First-principles data

With DFT-r2SCAN, we obtain for an O atom (bonded to 1 In and 2 Ga; 2.87 Å from the defect) at an O vacancy (charge 0; the missing O was bonded to 1 In and 2 Ga; nearest metals Ga at 1.5 Å, In at 1.9 Å, Ga at 2.2 Å, Ga at 3.4 Å and Ga at 3.5 Å) in a-In–Ga–Zn–O with cation ratio In:Ga:Zn = 3:2:1 (remark: such values missed their lab check; a learned potential made the glass) an oxygen-17 quadrupolar coupling C_Q of 5.65 MHz and a quadrupole asymmetry parameter η of 0.59.